r2SCAN run on Cu2Al3 (space group P-3m1), (01-12) surface finished: work function Φ = 4.59 eV
r2SCAN+rVV10 run on TlAgHgSe₃ (space group Cm) finished: minimum swap energy ΔE_swap over pairs of unlike atoms = 0.04 eV
r2SCAN run on Rh₇In (space group Fm-3m) finished: B_0 = 248 GPa
RPBE run on HfCuGe₂ (space group P4/nmm), (112) face (remark: on (112), C next to Cu, O to Cu and Hf) finished: RPBE dissociative adsorption energy of CO₂ (adjacent fragments) = 0.02 eV
r2SCAN run on MnPt₅ (space group Cmmm) finished: net magnetization = 0.86 μB/atom
r2SCAN run on LiZnSb (space group F-43m), (111) face (remark: may be polar) finished: surface energy σ = 0.45 J/m²
r2SCAN run on LiTaO3 (space group Pnma) finished: D_calc = 7.72 g/cm^3, energy relative to the most stable decomposition products = 111 meV/atom, cohesive energy = 6.45 eV/atom; vs observed: LiTaO3 (trigonal, R3c): density 7.45 g/cm³ (single crystal, 298 K)
band alignment in G0W0 (on r2SCAN's bands) run on Rb₂GeTeO₆ (space group R3), (0001) face finished: G0W0 ionization potential = 4.87 eV, G0W0 electron affinity of the most stable surface = -0.76 eV
a learned potential, harmonic, on a structure that the potential relaxed and DFT didn't run on PdZr₇O₁₆ (space group P1) finished: lowest zone-center optical phonon frequency (MLIP, imaginary shown as negative) = 117 cm-1, MLIP highest zone-center phonon frequency without the non-analytical correction = 765 cm-1, phonon ω_min over cell-doubling q (ML potential, < 0 if imaginary) = 85 cm-1, largest imaginary phonon frequency from a machine-learning potential (given as negative, 0 if none) = 0 cm-1, highest phonon frequency from a machine-learned interatomic potential = 804 cm-1, mean phonon frequency ⟨ω⟩ (MLIP) = 387 cm-1
r2SCAN run on Li₃In₂ (space group R-3m), (0001) face (remark: on (0001), next to In and Li) finished: energy barrier for dissociating gaseous H₂ on the surface (r²SCAN) = 0.358 eV, r2SCAN TS energy for H₂ dissociation relative to the gas-phase molecule and clean surface = 0.36 eV, adsorption energy ΔE_ads of H₂ dissociated into neighboring fragments, calculated with r2SCAN = -0.54 eV
r2SCAN+rVV10 run on InGeSe3 (space group P-31m) finished: B_0 = 32 GPa
band alignment in G0W0 (on r2SCAN's bands) run on BiInSe₃ (space group R3m), (0001) face (remark: from the mean of two unlike faces) finished: G0W0 ionization potential = 6.32 eV, G0W0 electron affinity of the most stable surface = 5.27 eV
r2SCAN run on LiCuO (space group I4/mmm) (remark: no self-trapped carrier was found) finished: stabilization energy due to electron self-trapping = 0.00 eV
r2SCAN run on MoCr₂C (space group Cmcm) finished: formation energy = 0.08 eV/atom
HSE06 run on BaGa₂SiS₆ (space group P1) finished: formation energy = -1.17 eV/atom
r2SCAN+U run on SrCa3Ni4(SO4)8 (space group C2), (001) surface finished: surface energy σ = 0.58 J/m²
r2SCAN+rVV10 run on Hg2CdTe2S (space group Cmc21), interstitial Cu (remark: may include the filling of a band) finished: Cu binding energy (one added atom) = -1.41 eV
r2SCAN run on LuCuGa₂ (space group Cmcm), (021) face finished: surface energy σ = 1.25 J/m²
the study of adsorption in HSE06 (starting from r2SCAN's structures) run on LaRh5P2 (space group Immm), (103) surface finished: DFT-HSE06 adsorption energy of atomic hydrogen = -0.82 eV, E_ads of CO (HSE06) = -2.042 eV, ΔE_ads(H) − ΔE_ads(CO) (HSE06) = 1.22 eV
r2SCAN run on ZnInGeAs3 (space group Cm) finished: D_calc = 5.40 g/cm^3, energy relative to the most stable decomposition products = 26 meV/atom, cohesive energy = 2.98 eV/atom, DOS(E_F) = 0.00 per eV per atom
PBEsol run on Hf₅NiSn₃ (space group P6₃/mcm), compare: mixture finished: PBEsol equilibrium volume = 19.83 Å3/atom, PBEsol formation enthalpy ΔH_f at 0 K = -0.478 eV/atom
r2SCAN run on V2FeSi (space group Ama2) finished: formation energy = -0.41 eV/atom
HSE06 run on Pr₃Re₂O₉ (space group P-1) finished: high-frequency relative permittivity = 5.06, min ω_opt(Γ) = 61 cm-1, wavenumber of the highest vibrational mode at the Brillouin zone center with TO–LO splitting = 798 cm-1
r2SCAN run on Zr₅BSb₃ (space group P6₃/mcm), (0001) face finished: surface energy σ = 1.39 J/m²
r2SCAN+rVV10 run on α-ScO(OH) finished: formation energy = -2.86 eV/atom; vs observed: ScO(OH) (orthorhombic): formation enthalpy -1093.3 kJ/mol (298 K)
r2SCAN run on Mn4Co3 (space group I4/mmm) finished: D_calc = 7.90 g/cm^3, energy relative to the most stable decomposition products = 51 meV/atom, cohesive energy = 4.02 eV/atom, DOS(E_F) = 0.50 per eV per atom
r2SCAN run on Cu₃GaO₆ (space group Cmmm) finished: formation energy = -0.90 eV/atom
the study of a defect in HSE06 (with r2SCAN+rVV10's lattice and size correction) run on Mg2CdZnSe4 (space group I-42m), Cr on Mg's site finished: HSE06 donor ionization energy = 2.00 eV, defect acceptor charge transition level (CTL) relative to E_V from the HSE06 hybrid functional = 2.55 eV, HSE06-calculated depth ΔE of the deepest defect level from the closer of E_c and E_v = 0.73 eV
HSE06 run on CuCd2GaTe4 (space group I-4) finished: computed E_g^dir = 1.26 eV, computed E_g (with SOC) = 1.00 eV
r2SCAN+rVV10 run on Nb3Cr3N (space group Fd-3m), (111) surface finished: surface energy σ = 2.70 J/m²
r2SCAN+rVV10, Reuss's bound at 300 K run on ferroelectric LiNbO₃ (space group R3c) finished: B_R (300 K, r2SCAN) = 113.2 GPa; vs observed: bulk modulus 112 GPa
r2SCAN run on Y2NiInSn5 (space group Amm2), (111) surface, no spin finished: surface energy σ = 0.87 J/m²